First-principles data

| Crystal | Space group | Case | Functional | Remark | Result |
|---|---|---|---|---|---|
| non-crystalline In-Zn oxide of metal composition In:Zn = 1:2 | - | O atom (bonded to 2 In and 2 Zn; 3.72 Å from the defect) at an O vacancy holding one H (charge -1; as H on metal; the missing O was bonded to 4 Zn; nearest metals Zn at 1.6 Å, Zn at 1.6 Å, Zn at 1.8 Å, Zn at 2.1 Å and Zn at 3.3 Å) | HSE06 on r2SCAN geometries | such values missed their lab check; a learned potential made the glass; it may ionize in a larger cell; metals trap two of the electrons, and in HSE06 such forms are almost never as stable as charge +1 | ¹⁷O quadrupole coupling C_Q (eQV_zz/h) -1.46 MHz |
| 3C-SiC | F-43m | B on C's site next to a vacancy of C, 3C polytype, charge 0, spin 1/2, about Cs symmetry, nucleus: Si with 2 C at 1.86 to 1.87 Å and 1 B at 1.92 Å, 3.0 Å from the atom with the most spin | HSE06 | the isotropic part lacks core polarization | weakest principal silicon-29 hyperfine coupling -84.2 MHz; ²⁹Si principal hyperfine coupling constant (intermediate in magnitude) -86.5 MHz; largest-magnitude principal component of A(²⁹Si) -124 MHz |
| wurtzite-type AlN with beryllium substituted on 4.17% and titanium on 4.17% of the cation sites | - | 0 GPa, Al44Be2Ti2N48 quasirandom supercell, single configuration | r²SCAN | the same calculation in r2SCAN+rVV10 missed its lab check | ε∞ perpendicular to c 4.36; out-of-plane optical dielectric constant (parallel to c) 4.60 |
| AbA–BcB stacking of bilayer MoSSe with its S-Mo-Se sheets in S-to-S contact | - | 1 GPa out-of-plane compression, bottom-to-top site notation, anions capitalized | r2SCAN+rVV10 | not checked against measurements | electron transfer from the bottom layer to the top layer 2.74 ×10¹² cm⁻² |
| ZrSiO4 | I41/amd | P on Si's site, net spin 1 μB at charge -2 and 0 μB at charge -3, in a metastable form at charge -2 | DD-r2SCAN | it has rearranged away from the named sites; one charge is never the lowest (negative U) | mass-weighted atomic displacement between the relaxed -2 and -3 charge states 3.58 amu^½ Å; largest atomic displacement between the -2 and -3 charge states 0.42 Å |
| uncovered (110) surface of TiO2 with the rutile structure | - | ordered monolayer of the thiol C6H5F9S (R-SH → RS* + H*, R = 1H,1H,2H,2H-perfluorohexyl, H* on a surface anion) | r2SCAN+rVV10 on rev-vdW-DF2 geometries | not checked against measurements; sensitive to the slab's thickness; a small difference, which magnifies errors; at one density or more, protons moved, so the layer isn't quite the equation's product | ΔE_rxn per additional molecule for a coverage change from 2.61 to 3.49 nm⁻² (exothermic if negative) -1.6 eV |
| wurtzite AlN | P63mc | Ti on Al's site next to Zn on Al's site, in its lowest form at each charge | DD-r2SCAN | not checked against measurements | relaxation volume for q = +1, EF at the VBM 6.9 Å³; Ω_rel for q = +1 with EF at the conduction-band minimum 13.9 Å³; biaxial strain coefficient of the formation energy ((001) plane, tensile strain positive) in charge state +1, Fermi energy at the valence-band maximum -120 meV/%; strain derivative of the defect formation energy for uniaxial stress along [100] (tensile strain positive), charge state +1, EF at the VBM, minimum over defect orientations -45 meV/%; max ∂E_form/∂ε for [100] uniaxial stress, tension positive, maximum taken over orientations, charge state q = +1, εF = VBM -42 meV/% |
| non-crystalline In-Ga oxide of metal composition In:Ga = 1:5 | - | O atom (bonded to 1 In and 2 Ga at 1.82 to 2.12 Å), sample 5, generated by quenching, no defect introduced | HSE06 on r2SCAN geometries | such values missed their lab check; a learned potential made the glass | ¹⁷O quadrupole coupling C_Q (eQV_zz/h) 3.66 MHz |
| reaction Rh(Cp)* + H* → Rh* + CpH* on Rh(100) | - | - | rev-vdW-DF2 | this method missed its lab check; only an estimate, as no saddle converged | activation barrier from reactants adsorbed at infinite separation 1.54 eV |
| O-deficient site (V_O) with 2 H added, close to the a-HfO2/a-SiO2 interface | - | 1.2 Å from interface 1 on the amorphous HfO2 side | HISS | one site in one model; not checked against measurements | energy released on binding 2 free H atoms at constant charge 0 5.90 eV; total energy gain from adding 2 free H atoms, with the Fermi level at the bottom of the conduction band of amorphous HfO2 5.90 eV |
| β-Si3N4(10-10) slab capped with 4.5 NH2/nm² and 4.5 NH/nm² | - | etch step (*N)3Si(NH2) + HF(g) + HF(g) → (*N)3SiF + HF(g) + NH3(g) (HF replacing NH2, with a second HF as the proton's relay), cell area 1.32 nm² | HSE06-D3(BJ)//r2SCAN+rVV10 with a CCSD(T) cluster correction | not checked against measurements; a proton is already shared or passed in the adsorbed state | energy of co-adsorption of both molecules prior to reaction (exothermic negative) -1.61 eV |
| h-BN | P6_3/mmc | antisite B on the N sublattice (B_N), total spin moment of 0 μB in the 0 charge state and 1 μB in the -1 charge state | HISS | - | mass-weighted atomic displacement between the relaxed 0 and -1 charge states 1.23 amu^½ Å; largest atomic displacement between the 0 and -1 charge states 0.25 Å |
| Al3Sc | Pm-3m | random substitution of aluminum by iridium, concentration 4% on the aluminum sublattice, 2.9 per 100 sites overall | PBEsol | - | Fermi-level DOS per atom 0.35 states/(eV atom) |
| α-AlF3(11-20) surface | - | reaction AlI* + F* + HI(g) → AlI2* + HF(g) at a top Al atom (originally bonded to 5 F), 1.39 nm² supercell | r2SCAN+rVV10 | not checked against measurements; a state may be metastable | ligand uptake energy (negative = exothermic) 0.93 eV |
| amorphous InGaZnO_x (In/Ga/Zn molar ratio 2/1/1) | - | In atom (with a share of the trapped electrons; neighbours O at 2.11, 2.18, 2.24, 2.33 and 2.38 Å; nearest metal Ga at 2.65 Å; 1.95 Å from the defect) at an O vacancy with one H 2.9 Å away (charge -1; as H on metal; the missing O was bonded to 2 In, 1 Ga and 1 Zn; the metals nearest to the vacant site are Ga at 1.6 Å, In at 1.9 Å, Zn at 2.3 Å, In at 2.3 Å and Zn at 3.0 Å) | HSE06 on r2SCAN geometries | such values missed their lab check, which had only other elements; a learned potential made the glass; it may ionize in a larger cell; metals trap two of the electrons, and in HSE06 such forms are almost never as stable as charge +1 | C_Q(¹¹⁵In) -182 MHz; quadrupole asymmetry parameter η 0.52 |
| regular Si-Si bond with added H and F near the interface of Si4O5N2 on Si(001) | - | d_int = 1.0 Å (in Si, from interface #1) | HISS | one site in one model; not checked against measurements | reaction energy for passivation exchanging atoms with gas-phase H2 and F2, Fermi level at mid-gap of Si, exothermic negative -4.25 eV; passivation reaction energy (negative if exothermic) from HF (Fermi level at mid-gap of Si) -1.21 eV |
| a shorted capacitor of wurtzite Al0.75Y0.25N (0001) between B-ended ZrB2(0001) electrodes | - | 8 cation planes thick, ordered alloy with zigzag chains of the rarer cation, AlB2-type ZrB2 strained to fit the film, abrupt single-domain model | r2SCAN+rVV10 | not checked against measurements; the electrode is strained by up to 5.6% | zero-field out-of-plane polarisation of the structure at the film centre, referenced to the layered hexagonal structure 119.8 μC/cm2; mid-film electric displacement 122.6 μC/cm2; εzz at the film center (relative to bulk at the same in-plane lattice) 0.4 % |
| clean wurtzite ZnO(10-10) slab | - | ordered monolayer of the phosphonic acid C6H7O3P (R-PO(OH)2 → RPO3H* + H*, R = phenyl, H* on a surface anion), 3.98 molecules/nm², 2 per cell | optB88-vdW on rev-vdW-DF2 geometries | this kind of calculation missed its lab check; such changes were mostly too negative; protons moved, so the layer isn't quite the equation's product | Φ_coated − Φ_uncoated (step in E_vac at zero band bending) -0.57 eV |
| monoclinic HfO2 | - | In–Cu complex (In_Hf–Cu_i), charge -1, spin 1/2, about C1 symmetry, nucleus: Hf with 7 O at 2.07 to 2.28 Å and 1 Cu at 2.69 Å, 2.69 Å from the atom with the most spin | DD-PBE0 on HSE06 geometries | hardly checked against measurements for such a metal; this charge is never the stable one; the orbital term is left out, and may be large; the isotropic part lacks core polarization | A_iso(¹⁷⁷Hf) 0.36 MHz; dipolar ¹⁷⁷Hf hyperfine coupling constant T (A∥ = a_iso + 2T) 3.53 MHz |
| wurtzite GaN | P6_3mc | B interstitial (B_i), net charge +1 e | HSE06 | - | shortest B–N interatomic distance 1.27 Å; radial force constant of the shortest B–N pair 69.8 eV/Å²; shortest B–Ga interatomic distance 1.94 Å; radial force constant of the shortest B–Ga pair 16.0 eV/Å²; B–Ga distance (2nd to 4th nearest Ga atoms) 2.45 Å; B–Ga stretching force constant for the 2nd to 4th nearest Ga atoms 2.7 eV/Å² |
| GaSb | F-43m | substitutional Be on the Ga site at the Ga-core 30° Shockley partial, Burgers vector 1/6⟨112⟩, line along ⟨110⟩, glide plane (111), core structure: glide set, with its core atoms paired along the line, one defect per 17.3 Å of line | r²SCAN | - | dNN(Be), bulk, q = -1 2.48 Å; Löwdin charge of Be in the bulk, charge state -1 1.29 e |
| CoSi2 | Fm-3m | random substitution of silicon by cobalt, defect site fraction 12.1/100 overall, 18% on Si sites, spin-polarized with FM initial guess | r2SCAN on PBEsol geometries | this functional tends to overestimate metals' moments | Fermi-level DOS per atom 0.41 states/(eV atom) |
| silicon-doped rocksalt ZnO, dopant site fraction 4.17%, compensating cation-vacancy site fraction 4.17% | - | 0 GPa, Zn44Si2O48 quasirandom supercell, single configuration | HSE06 on r2SCAN+rVV10 geometries | this method missed its lab check | theoretical VBM–CBM gap (counting any defect levels) 2.98 eV |
| reaction Ni(iPr-amd)2* → Ni(iPr-amd)* + iPr-amd* on Ni/Si-terminated NiSi(111) precovered with 3.9 CH3 per nm² | - | 1.54 nm² cell, iPr-amd: N,N'-diisopropylacetamidinate | harmonic transition-state theory on r2SCAN+rVV10//rev-vdW-DF2 | the same calculation in rev-vdW-DF2 missed its lab check on clean surfaces' barriers; the surface itself rearranges; the layer rearranges into a higher form than its reference, and a lower one may exist; a lower path may have been missed; any barrier to entering the layer is left out; may be too fast, as any rise to the separated fragments isn't counted | log10 of the reactive sticking coefficient at 300 °C, neglecting site blocking by the layer -3.4 |
| Al | Fm-3m | Li migration by the vacancy mechanism, on Al's site, paired with a vacancy of Al | optB86b-vdW on r2SCAN geometries | not checked against measurements | barrier to long-range 3D migration 0.62 eV; maximum saddle-point energy of the dopant-moving jumps, with the lowest dopant–vacancy pair as zero 0.55 eV; impurity–vacancy binding energy (positive if attractive) -0.04 eV |
| rutile GeO2 | P42/mnm | Al on Ge's site next to F on O's site, in its lowest form at each charge | HSE06 | not checked against measurements | ΔEf (q = 0) at a hydrostatic volume change ΔV/V0 = -1.5% 17 meV; ΔEf (q = 0) at a hydrostatic volume change ΔV/V0 = +1.5% -21 meV; formation enthalpy change of the defect in charge state 0 with -2% equibiaxial strain in the (001) plane 46 meV; formation enthalpy change of the defect in charge state 0 with +2% equibiaxial strain in the (001) plane -86 meV; strain-induced shift in formation energy for charge state q = 0, uniaxial stress along [100], ε = -1% 8 meV; strain-induced shift in formation energy for charge state q = 0, uniaxial stress along [100], ε = +1% -10 meV |
| amorphous In-Ga-Zn oxide (In:Ga:Zn = 3:2:1) | - | O atom (neighbours Ga at 1.88 Å (which has 4 O), Ga at 2.01 Å (5 O), In at 2.13 Å (5 O), In at 2.45 Å (5 O); 3.39 Å from the defect) at an O vacancy (charge 0; the missing O was bonded to 1 In, 1 Ga and 2 Zn; nearest metals In at 1.7 Å, Zn at 1.9 Å, Zn at 2.2 Å, Ga at 2.6 Å and In at 3.6 Å), 1 eV broadening, energy scale calibrated to ZnO's measured peak | r2SCAN with a full core hole | such values missed their lab check; a learned potential made the glass; includes a lasting rearrangement of the glass | E_onset (O K-edge, σ = 0.25 Mb) 532.50 eV; normalized first moment of the O K-edge XAS spectrum over 528–548 eV 538.41 eV; photon energy of the 1st of 3 absorption maxima at the oxygen K edge 534.1 eV; O K-edge absorption peak energy (2nd of 3 peaks) 537.8 eV; O K-edge photoabsorption peak location (no. 3 of 3) 546.8 eV |
| monoclinic ZrO2 | P2_1/c | F–Y complex (F_O–Y_Zr), charge -1, spin 1/2, on the O site with 3 Zr at a mean 2.09 Å, about C1 symmetry, nucleus: Zr with 7 O at 2.05 to 2.30 Å, 3.31 Å from the atom with the most spin | PBEsol on HSE06 geometries | - | net spin within the atom's Voronoi cell 0.069 electrons |
| the gas-phase oxidative addition Ru(cod)(CO)2 + SiH2Cl2 → RuH(SiHCl2)(cod)(CO)2 | - | cod: 1,5-cyclooctadiene | PW6B95-D3(BJ)//ωB97X-D3(BJ) | the same calculation in ωB97M-V missed its lab check on transition metals' reaction enthalpies | reaction enthalpy ΔHr (298 K) -145.1 kJ mol⁻¹ |
| reduced-density amorphous InGaZnO4 (ρ = 5.53 g cm⁻³) | - | O vacancy with one H 2.1 Å away (charge 0; as H on metal; the missing O was bonded to 2 In and 1 Zn; the metals nearest to the vacant site are In at 2.1 Å, In at 2.1 Å, Zn at 2.4 Å, Zn at 3.6 Å and Zn at 3.6 Å) | HSE06 | not checked against measurements; a learned potential made the glass; the structure isn't a minimum in HSE06; it may ionize in a larger cell | energy measured from the midpoint of the two neighbouring charge states' energies (never thermodynamically stable if positive) 1.26 eV |
| the reaction MoI4* → MoI3* + I* on Mo(110) precovered with 7.1 CH3 per nm² | - | 1.12 nm² cell | rev-vdW-DF2 | the layer rearranges into a higher form than its reference, and a lower one may exist | transition-state Mo–I bond length for the bond being broken 3.40 Å; rigid-slab imaginary frequency at the first-order saddle point, given as a positive number 16 cm^-1; Bader charge on the adsorbate in the transition state (net) -0.92 e; ZPE(TS) − ZPE(reactant state) -0.01 eV |
| vapor-phase conversion of HfCl4 to Hf(CH3N(CH3)NH)Cl3 by protonolysis with (CH3)2NNH2 (byproduct HCl) | - | - | PBE0-D3(BJ)//ωB97X-D3(BJ) | the same calculation in ωB97M-V missed its lab check on activation energies; the saddle lies below the separated products | Δ‡H at 298 K (singlet PES, referenced to separated reactants) 8.7 kJ mol⁻¹ |